Q: What does PBE0-D3(BJ) give for the gas-phase reaction In(CH2tBu)Cl2 → InCl2 + CH2tBu (remark: not checked against measurements)?
A: The bond dissociation enthalpy, ΔH_298 is 247.2 kJ mol⁻¹ and the entropy of reaction, ΔS<sub>rxn</sub> (T = 298 K, P = 1 bar) is 193 J/(mol K).

Task: estimate the rev-vdW-DF2//r2SCAN+rVV10 result for an inhibitor layer of pivalic acid (bound by tBuCOOH → C5H9O2* + ½ H2) on clean (111) facet of Cu (lateral cell area: 1.48 nm²) (remark: r2SCAN+rVV10 missed its lab check on layers' densities and losses).
Answer: mean reaction energy of the molecules added between 0 and 0.7 per nm² -0.63 eV, mean reaction energy of the molecules added between 0.7 and 1.3 per nm² -0.68 eV, mean reaction energy of the molecules added between 1.3 and 2 per nm² -0.76 eV, mean reaction energy of the molecules added between 2 and 2.7 per nm² -0.87 eV, mean reaction energy of the molecules added between 2.7 and 3.4 per nm² -0.37 eV and mean reaction energy of the molecules added between 3.4 and 4 per nm² 0.77 eV